Calculated properties

When Ti in place of one Mo atom 2.4 Å below the Si-terminated hexagonal MoSi2(10-11) surface is calculated with BEEF-vdW on rescaled rev-vdW-DF2 geometries (remark: the same calculation in rev-vdW-DF2 missed its lab check on pure metals), the substitution energy (Ti taken from solid Ti, Mo returned to solid Mo) is -0.05 eV and the segregation energy (from the like site 4.6 Å deep, negative if this site is favored) is 0.20 eV.

When substitutional Zn at a site 2.2 Å below the Nb(110) surface is calculated with BEEF-vdW on rescaled rev-vdW-DF2 geometries (remark: the same calculation in rev-vdW-DF2 missed its lab check on pure metals), the substitution energy (Zn taken from solid Zn, Nb returned to solid Nb) is 0.42 eV and the segregation energy (from the like site 4.6 Å deep, negative if this site is favored) is 0.35 eV.